Simulation summary

gas-phase dissociative ionization e⁻ + pyridine → C5H4N (SMILES [c]1ccncc1) + H⁺ + 2 e⁻ / B2GP-PLYP-D3(BJ)//ωB97X-D3(BJ) (remark: this method's mean absolute error is over its lab check's limit) / thermochemical threshold energy at 0 K: 18.32 eV
amorphous indium zinc oxide (1:3 In:Zn) with one O replaced by Cl / HSE06 (relaxed in HSE06) (remark: a learned potential made the glass; not checked against measurements) / standard deviation over sites of the reaction energy of filling the O vacancy (from ½Cl2, charge 0 when empty and +1 when filled, Fermi level at the conduction band minimum): 0.63 eV / standard deviation over sites of the reaction energy of filling the O vacancy (from ½Cl2, charge +2 when empty and +1 when filled, Fermi level at the conduction band minimum): 0.73 eV
a-GaZnO (Ga:Zn = 1:2), O atom (bonded to 1 Ga and 3 Zn; 3.99 Å from the defect) at interstitial H (charge -1; as H on metal; nearest metals Zn at 1.6 Å, Zn at 1.7 Å, Zn at 2.9 Å, Ga at 3.0 Å and Zn at 3.2 Å) / DFT-r2SCAN (remark: such values missed their lab check; a learned potential made the glass; usually not the lowest form at this charge) / quadrupole coupling C_Q of ¹⁷O: 3.14 MHz / field-gradient asymmetry η: 0.51
*CH2CHCHCH2 + *O → *CH2CHCCH2 + *OH on Mo(110) / RPBE//rev-vdW-DF2 / activation barrier from the separately adsorbed reactants: 1.42 eV